Simulation summary

When cubic Rb3SbS3 [P213] is calculated with r2SCAN+rVV10, the theoretical minimum direct band gap with spin-orbit coupling is 3.05 eV.
When Hf3ZrCu2 [P4mm] is calculated with r²SCAN, the EFG tensor eigenvalue Vzz for Zr is -2.43 ×10²¹ V/m², the Zr quadrupolar asymmetry parameter ηQ is 0.00, the absolute value of the nuclear quadrupole coupling constant of zirconium is 10.3 MHz and the frequency of the uppermost Zr NQR line is 3.10 MHz.
We ran r²SCAN on monoclinic La4Y11S22 [C2/m] and found that its shortest Y–S distance is 2.67 Å and its shortest La–S distance is 2.94 Å.
When orthorhombic Sr2ZnPdO5 [Cmc21] is calculated with r2SCAN shifted to the HSE06 gap, the refractive index at 589 nm for light polarized along a is 2.64, the n (E ∥ b, λ = 589 nm) is 2.45 and the refractive index nc at 589 nm is 2.27.
When orthorhombic Sc3Pd [Cmcm] is calculated with r²SCAN, the scandium 3d density of states at the Fermi energy per eV per scandium atom is 0.87 and the palladium 4d density of states at the Fermi energy per eV per palladium atom is 0.090.
When triclinic C7H8N2O4 [P-1] is calculated with r2SCAN+rVV10, the C24 is -2.6 GPa, the C25 is -1.9 GPa, the C26 is -0.1 GPa, the C34 is -10.6 GPa, the C35 is -8.7 GPa and the C36 is 4.0 GPa.
Experimentally, TaS2 (P63/mmc) has a density of 6.86 g/cm³ (hexagonal). We ran r2SCAN+rVV10 on 2H-TaS2 [P63/mmc] and found that its shear modulus μ is 34.9 GPa, its Young's modulus is 86.0 GPa, its Poisson ratio (ν) is 0.23, its ρ is 6.96 g/cm3, its bulk modulus is 36.4 GPa and its universal anisotropy index (5G_V/GR + KV/KR − 6) is 5.6.
We ran r²SCAN on orthorhombic Sc2CuIn3 [Pmm2] and found that its (ρλ)_max (worst transport axis) is 22.3 ×10⁻¹⁶ Ω m² and its degree of transport spin polarisation is -2 %.
We ran r²SCAN on tetragonal SrCoRhAs2 [I-4m2] and found that its Bader volume averaged over Sr sites is 18.9 Å³, its Bader volume averaged over Co sites is 13.3 Å³, its Bader volume averaged over Rh sites is 18.9 Å³ and its Bader volume averaged over As sites is 22.9 Å³.
We ran r2SCAN+rVV10 on triclinic (C6H4O2)(C6I2F4) [P-1] and found that its C24 is -0.8 GPa, its C25 is -1.3 GPa, its C26 is -1.9 GPa, its C34 is 1.6 GPa, its C35 is 4.3 GPa and its C36 is -0.7 GPa.
We ran r²SCAN on orthorhombic Ce3ZnS6 [Cmc21] and found that its Bader volume averaged over Ce sites is 19.6 Å³, its Bader volume averaged over Zn sites is 13.8 Å³ and its Bader volume averaged over S sites is 28.6 Å³.
We ran r²SCAN on La2Ni4SnP3 [P-4m2] and found that its R(450 nm) is 43 %, its R(550 nm) is 45 %, its R(633 nm) is 47 % and its R(650 nm) is 47 %.
We ran r²SCAN on tetragonal YRh3As [I4mm] and found that its interband contribution to ε2 at 0.5 eV is 65, its interband contribution to ε2 at 0.75 eV is 44, its interband contribution to ε2 at 1 eV is 55, its interband contribution to ε2 at 1.25 eV is 42, its interband contribution to ε2 at 1.5 eV is 31 and its interband contribution to ε2 at 2 eV is 21.
We ran r²SCAN on tetragonal Pt9Cu2Zn [P4/mmm] and found that its EFG tensor eigenvalue Vzz for Zn is -0.15 ×10²¹ V/m², its Zn quadrupolar asymmetry parameter ηQ is 0.00, its absolute value of the nuclear quadrupole coupling constant of zinc is 0.454 MHz and its frequency of the uppermost Zn NQR line is 0.136 MHz.
We ran r2SCAN+rVV10 on trigonal RbLiSeCl6 [P312] and found that its effective mass of conduction electrons within the a–b plane is 5.9 m_0 and its electron effective mass along [001] is 2.9 m_0.
When hexagonal Mg3Ir2PdIn3 [P-62m] is calculated with r²SCAN, the bulk modulus K is 110 GPa.